Formula; Space group; System; Method; Remark; Result
the gas-phase reaction SiH3(OtBu) → SiH2(OtBu) + H; -; -; a collision-limit estimate on r2SCAN-D4//PBE0-D3(BJ); not checked against measurements; "log₁₀ of the upper-bound high-pressure-limit rate coefficient in s⁻¹ at 200 °C -23.5; log₁₀ of the upper-bound high-pressure-limit rate coefficient in s⁻¹ at 300 °C -16.5; log₁₀ of the upper-bound high-pressure-limit rate coefficient in s⁻¹ at 400 °C -11.5"
wurtzite GaN with 8.33% Dy on the cation sublattice; -; stress-free, Ga44Dy4N48 SQS supercell, one configuration, monodomain; r2SCAN+rVV10; -; "frozen-ion piezoelectric constant e33 -0.87 C m⁻²; ionic contribution to the piezoelectric coefficient e33 1.94 C m⁻²; elastic stiffness coefficient C33, clamped-ion contribution 425 GPa"
Hf(NMe2)4 adsorbed on bare cubic TaN(100), distorted; -; non-dissociative adsorption, θ = 0.65 nm⁻²; RPA@PBEsol//r2SCAN+rVV10; "not checked against measurements; the thin slab distorts; the surface is metastable, as it has a lower form"; ΔE_ads (negative means binding) -3.56 eV
the product complex of the gas-phase abstraction TaF5 + SiH3 → TaF4 + SiH3F; -; doublet; PBE0-D3(BJ)//ωB97X-D3(BJ); "not checked against measurements; strong spin-orbit coupling is left out"; enthalpy relative to the separated reactants at 298 K -65.0 kJ/mol
MoOBr2 adsorbate on the Si termination of hexagonal MoSi2(10-11); -; -; r2SCAN+rVV10//rev-vdW-DF2; the same calculation in rev-vdW-DF2 missed its lab check; "binding energy to the surface (negative if bound) -4.48 eV; E_form using solid Mo and HBr, H2O and H2 gases as references -3.69 eV"
cubic BAs; F-43m; F on As's site, neutral, F relaxed off the site, 1e20 defects/cm³, 300 K, relaxation-time approximation; PBEsol (partly with r2SCAN force constants) + T-matrix and Boltzmann transport; "the same calculation in r2SCAN missed its lab check; from a small supercell, whose images affect the defect strongly"; "vibrational frequency below which modes carry 50% of the phonon heat flux 1.7 THz; cutoff phonon mean free path for 50% accumulation of κ_lat 800 nm"
a-SiO2/a-InGaZnO4 stack; -; "interstitial H (charge +1; 1.8 Å into the amorphous SiO2 from the interface; nearest its centre are H at 0.0 Å, O at 1.0 Å and O at 1.8 Å) in a stack"; PBEsol on HSE06 geometries; "atoms' shifts narrowly missed their lab check; one small model of the interface; includes a wider rearrangement of the stack"; "defect-induced initial-state Si 2p CLS of a single atom at 2.7 Å from the centre of the defect 0.45 eV; defect-induced initial-state In 3d CLS of a single atom at 2.9 Å from the centre of the defect 0.69 eV; defect-induced initial-state O 1s CLS of a single atom at 3.0 Å from the centre of the defect 0.51 eV; defect-induced initial-state O 1s CLS of a single atom at 3.1 Å from the centre of the defect 0.58 eV; defect-induced O 1s XPS binding energy shift in the initial-state approximation for an atom located 3.2 Å from the center of the defect, ranked 3rd of the 3 types there in descending order of value 0.25 eV; initial-state ΔBE(O 1s) due to the defect (single atom, 2nd highest ΔBE of 3 site types 3.2 Å from defect center) 0.55 eV"
an isolated pair of neutral He and Rb atoms; -; lowest electronic state found, relative to the separate atoms; scalar-relativistic r2SCAN; not checked against measurements; "two-body interaction energy at 0.3 Å separation 657.6 eV; two-body interaction energy at 0.35 Å separation 475.2 eV; two-body interaction energy at 0.4 Å separation 354.2 eV; two-body interaction energy at 0.45 Å separation 267.7 eV; two-body interaction energy at 0.5 Å separation 204.0 eV; two-body interaction energy at 0.6 Å separation 122.0 eV"
the gas-phase dissociation Ag(CNMe)⁻ (in loosely held pieces) → Ag⁻ + CNMe; -; CNMe: methyl isocyanide; ωB97M-V//ωB97X-D3(BJ); not checked against measurements; energy of dissociation at 0 K 0.44 eV
Si0.5Ge0.5(100) 2×1 with a single H bonded to each dimer atom; -; etch step (*Ge)(*GeH)(*Si)SiF + HF(g) → (*Ge)(*Si)SiF2 + *GeH2 (HF breaking the Si-Ge dimer bond), 1.22 nm² cell, Si site starting with bonds of 1.61 Å to F, 2.36 Å to another Si, and 2.39 and 2.45 Å to Ge; transition-state theory on HSE06-D3(BJ)//r2SCAN+rVV10; "r2SCAN+rVV10 missed its lab check on barriers; one random arrangement of the alloy"; "base-10 logarithm of the forward rate per unoccupied site in s⁻¹, from the gas at 1 Torr, 25 °C -15.7; base-10 logarithm of the forward rate per unoccupied site in s⁻¹, from the gas at 1 Torr, 250 °C -7.6; base-10 logarithm of the forward rate per unoccupied site in s⁻¹, from the gas at 1 Torr, 600 °C -3.2; log10 of the kinetic constant in s⁻¹ for the adsorbed molecule passing over the barrier at 25 °C -11.1; log10 of the kinetic constant in s⁻¹ for the adsorbed molecule passing over the barrier at 250 °C -1.0; log10 of the kinetic constant in s⁻¹ for the adsorbed molecule passing over the barrier at 600 °C 4.4"
bare NiAl(110); -; "I atom (in I3Ti; bonded to Ti; one of 2 alike) of reacted TiI4 (split into I3Ti (on Ni) and I (on Al and Ni)), coverage 1.08 per nm²"; PBEsol ΔSCF on r2SCAN+rVV10 geometries; "not checked against measurements; other products may be lower"; core-level I 3d5/2 binding-energy shift (relative to I bonded to Ti in gaseous titanium tetraiodide, after adding the adsorbate-free surface's work function) -1.74 eV
surface reaction CH3NC(CH3)NCHO_ads → CH3NC(CH3)NCO_ads + H_ads on single-crystal Cu(111); -; -; optB88-vdW//rev-vdW-DF2; not checked against measurements; ΔEr (each adsorbed species calculated separately) 0.81 eV